Computed values

* Y4Mg7Ge6 in C2/m, No. 12: r2SCAN meta-GGA N_4d(E_F) of Y in states/(eV·Y atom) 0.82, N_4s(E_F) of Ge in states/(eV·Ge atom) 0.014, N_4p(E_F) of Ge in states/(eV·Ge atom) 0.14
* Fe2NiAl in Immm, No. 71: r2SCAN meta-GGA N_3d(E_F) of Fe in states/(eV·Fe atom) 0.50, N_3d(E_F) of Ni in states/(eV·Ni atom) 0.57, N_3p(E_F) of Al in states/(eV·Al atom) 0.23
* La2Pt3Ga2 in Cmcm: r2SCAN meta-GGA N_5d(E_F) of La in states/(eV·La atom) 0.59, N_4f(E_F) of La in states/(eV·La atom) 0.064, N_5d(E_F) of Pt in states/(eV·Pt atom) 0.14, N_4s(E_F) of Ga in states/(eV·Ga atom) 0.026, N_4p(E_F) of Ga in states/(eV·Ga atom) 0.37
* La8Ge3Sb3 in C2, No. 5: r2SCAN+rVV10 N_5d(E_F) of La in states/(eV·La atom) 1.26, N_4f(E_F) of La in states/(eV·La atom) 0.11, N_4s(E_F) of Ge in states/(eV·Ge atom) 0.010, N_4p(E_F) of Ge in states/(eV·Ge atom) 0.17, N_5s(E_F) of Sb in states/(eV·Sb atom) 0.009, N_5p(E_F) of Sb in states/(eV·Sb atom) 0.11
* Mg4ZnIn5 in P-1: r2SCAN meta-GGA N_3d(E_F) of Zn in states/(eV·Zn atom) 0.007, N_5s(E_F) of In in states/(eV·In atom) 0.11, N_5p(E_F) of In in states/(eV·In atom) 0.37
* SrAg2Zn4 in I4/mmm: r2SCAN meta-GGA N_4d(E_F) of Sr in states/(eV·Sr atom) 0.55, N_4d(E_F) of Ag in states/(eV·Ag atom) 0.043, N_3d(E_F) of Zn in states/(eV·Zn atom) 0.005
* GaAl14Si in Amm2, No. 38: r2SCAN meta-GGA N_4s(E_F) of Ga in states/(eV·Ga atom) 0.099, N_4p(E_F) of Ga in states/(eV·Ga atom) 0.22, N_3p(E_F) of Al in states/(eV·Al atom) 0.23, N_3p(E_F) of Si in states/(eV·Si atom) 0.24
* BaPd2Zn2 in I4/mmm, No. 139: r2SCAN meta-GGA N_5d(E_F) of Ba in states/(eV·Ba atom) 0.44, N_4d(E_F) of Pd in states/(eV·Pd atom) 0.14, N_3d(E_F) of Zn in states/(eV·Zn atom) 0.005
* NbIrGa in P-62m, No. 189: r2SCAN meta-GGA N_4d(E_F) of Nb in states/(eV·Nb atom) 0.54, N_5d(E_F) of Ir in states/(eV·Ir atom) 0.31, N_4s(E_F) of Ga in states/(eV·Ga atom) 0.011, N_4p(E_F) of Ga in states/(eV·Ga atom) 0.19
* Pd2AuZn4 in I4/mmm, No. 139: r2SCAN meta-GGA N_4d(E_F) of Pd in states/(eV·Pd atom) 0.13, N_5d(E_F) of Au in states/(eV·Au atom) 0.070, N_3d(E_F) of Zn in states/(eV·Zn atom) 0.006
* CmIr3P in I4mm, No. 107: r2SCAN meta-GGA N_6d(E_F) of curium in states/(eV·Cm atom) 0.23, N_5f(E_F) of curium in states/(eV·Cm atom) 0.11, N_5d(E_F) of Ir in states/(eV·Ir atom) 0.64, N_3p(E_F) of P in states/(eV·P atom) 0.17
* Ni5RhZn4 in P4/mmm: r2SCAN meta-GGA N_3d(E_F) of Ni in states/(eV·Ni atom) 0.47, N_4d(E_F) of Rh in states/(eV·Rh atom) 0.92, N_3d(E_F) of Zn in states/(eV·Zn atom) 0.010
* Ti5VC4 in C2/m, No. 12: r2SCAN meta-GGA N_3d(E_F) of Ti in states/(eV·Ti atom) 1.03, N_3d(E_F) of V in states/(eV·V atom) 0.64, N_2p(E_F) of C in states/(eV·C atom) 0.11
* La2CoSb4 in P-4m2: r2SCAN+rVV10 N_5d(E_F) of La in states/(eV·La atom) 0.29, N_4f(E_F) of La in states/(eV·La atom) 0.080, N_3d(E_F) of Co in states/(eV·Co atom) 0.66, N_5s(E_F) of Sb in states/(eV·Sb atom) 0.026, N_5p(E_F) of Sb in states/(eV·Sb atom) 0.30
* Zr5Si2Sb in I4/mcm, No. 140: r2SCAN meta-GGA N_4d(E_F) of Zr in states/(eV·Zr atom) 1.10, N_3p(E_F) of Si in states/(eV·Si atom) 0.16, N_5s(E_F) of Sb in states/(eV·Sb atom) 0.012, N_5p(E_F) of Sb in states/(eV·Sb atom) 0.080
* Ba2Sr3Al5Sn in P-6m2, No. 187: r2SCAN meta-GGA N_5d(E_F) of Ba in states/(eV·Ba atom) 0.43, N_4d(E_F) of Sr in states/(eV·Sr atom) 0.23, N_3p(E_F) of Al in states/(eV·Al atom) 0.33, N_5s(E_F) of Sn in states/(eV·Sn atom) 0.006, N_5p(E_F) of Sn in states/(eV·Sn atom) 0.46
* Mg13Ga2 in P-1: r2SCAN meta-GGA N_4s(E_F) of Ga in states/(eV·Ga atom) 0.059, N_4p(E_F) of Ga in states/(eV·Ga atom) 0.51
* Hf5Sn4 in P63/mcm, No. 193: r2SCAN meta-GGA N_5d(E_F) of Hf in states/(eV·Hf atom) 0.60, N_5s(E_F) of Sn in states/(eV·Sn atom) 0.011, N_5p(E_F) of Sn in states/(eV·Sn atom) 0.12
* RhAgZn2 in P4/mmm, No. 123: r2SCAN meta-GGA N_4d(E_F) of Rh in states/(eV·Rh atom) 0.34, N_4d(E_F) of Ag in states/(eV·Ag atom) 0.039, N_3d(E_F) of Zn in states/(eV·Zn atom) 0.010
* ordered PdSn0.25Ge0.75 in Pm, No. 6: r2SCAN meta-GGA N_4d(E_F) of Pd in states/(eV·Pd atom) 0.17, N_5s(E_F) of Sn in states/(eV·Sn atom) 0.064, N_5p(E_F) of Sn in states/(eV·Sn atom) 0.26, N_4s(E_F) of Ge in states/(eV·Ge atom) 0.084, N_4p(E_F) of Ge in states/(eV·Ge atom) 0.27
* La2Pd2Zn3 in C2/m, No. 12: r2SCAN meta-GGA N_5d(E_F) of La in states/(eV·La atom) 1.02, N_4f(E_F) of La in states/(eV·La atom) 0.10, N_4d(E_F) of Pd in states/(eV·Pd atom) 0.14, N_3d(E_F) of Zn in states/(eV·Zn atom) 0.008
* Sr2CuSn3 in Fmmm: r2SCAN meta-GGA N_4d(E_F) of Sr in states/(eV·Sr atom) 0.23, N_3d(E_F) of Cu in states/(eV·Cu atom) 0.041, N_5s(E_F) of Sn in states/(eV·Sn atom) 0.007, N_5p(E_F) of Sn in states/(eV·Sn atom) 0.19
* TiCoCuIn in F-43m: r2SCAN meta-GGA N_3d(E_F) of Ti in states/(eV·Ti atom) 0.90, N_3d(E_F) of Co in states/(eV·Co atom) 0.42, N_3d(E_F) of Cu in states/(eV·Cu atom) 0.16, N_5s(E_F) of In in states/(eV·In atom) 0.009, N_5p(E_F) of In in states/(eV·In atom) 0.14
* Ti4PtN2 in Cmcm, No. 63: r2SCAN meta-GGA N_3d(E_F) of Ti in states/(eV·Ti atom) 0.76, N_5d(E_F) of Pt in states/(eV·Pt atom) 0.40, N_2p(E_F) of N in states/(eV·N atom) 0.067
* YNb2Ge2 in I4/mmm, No. 139: r2SCAN meta-GGA N_4d(E_F) of Y in states/(eV·Y atom) 0.53, N_4d(E_F) of Nb in states/(eV·Nb atom) 0.42, N_4s(E_F) of Ge in states/(eV·Ge atom) 0.003, N_4p(E_F) of Ge in states/(eV·Ge atom) 0.056
* Ti2Ta8Ir in C2/m, No. 12: r2SCAN meta-GGA N_3d(E_F) of Ti in states/(eV·Ti atom) 1.50, N_5d(E_F) of Ta in states/(eV·Ta atom) 0.89, N_5d(E_F) of Ir in states/(eV·Ir atom) 0.24
* Er6MnBi2 in P-62m, No. 189: r2SCAN+rVV10 N_5d(E_F) of Er in states/(eV·Er atom) 0.46, N_3d(E_F) of Mn in states/(eV·Mn atom) 0.12, N_6s(E_F) of Bi in states/(eV·Bi atom) 0.004, N_6p(E_F) of Bi in states/(eV·Bi atom) 0.052
* Ta2WCr in Fm-3m, No. 225: r2SCAN meta-GGA N_5d(E_F) of Ta in states/(eV·Ta atom) 0.59, N_5d(E_F) of W in states/(eV·W atom) 0.52, N_3d(E_F) of Cr in states/(eV·Cr atom) 1.31
* Sc4ZrAl in Cmmm, No. 65: r2SCAN meta-GGA N_3d(E_F) of Sc in states/(eV·Sc atom) 1.13, N_4d(E_F) of Zr in states/(eV·Zr atom) 0.92, N_3p(E_F) of Al in states/(eV·Al atom) 0.24
* Sr2AuAl6Si4 in R-3m, No. 166: r2SCAN meta-GGA N_4d(E_F) of Sr in states/(eV·Sr atom) 0.086, N_5d(E_F) of Au in states/(eV·Au atom) 0.030, N_3p(E_F) of Al in states/(eV·Al atom) 0.093, N_3p(E_F) of Si in states/(eV·Si atom) 0.17
* SrFeGa4 in Pmma, No. 51: r2SCAN meta-GGA N_4d(E_F) of Sr in states/(eV·Sr atom) 0.22, N_3d(E_F) of Fe in states/(eV·Fe atom) 0.87, N_4s(E_F) of Ga in states/(eV·Ga atom) 0.042, N_4p(E_F) of Ga in states/(eV·Ga atom) 0.21
* TiFe2Pd9 in P4/mmm, No. 123: r2SCAN meta-GGA N_3d(E_F) of Ti in states/(eV·Ti atom) 0.47, N_3d(E_F) of Fe in states/(eV·Fe atom) 0.33, N_4d(E_F) of Pd in states/(eV·Pd atom) 0.31